Simulation summary

SnGe2C in R3m, at 2 GPa by DFT-PBEsol => electronic DOS in a window of about ±0.2 eV centered on the Fermi energy 0.080 states/eV per atom